Calculated properties

An isolated sheet of ordered W0.5Mo0.5Se2 was studied in SCAN, where its IP equals 5.4 eV.
An isolated sheet of BiBr3 was studied in optB88-vdW, where its IP equals 7.5 eV.